Simulation summary

At the HSE06 hybrid DFT level, the Cl<sub>Se</sub>–O<sub>Se</sub> pair in 2H-tungsten diselenide (2H polytype, at the measured lattice, charge 0, Cs symmetry) shows a mean distance from O to 3 W neighbours (for the defect's O, 72-site cell, one k-point) of 2.046 Å and a mean distance from Cl to 2 W neighbours (for the defect's Cl, 72-site cell, one k-point) of 2.481 Å.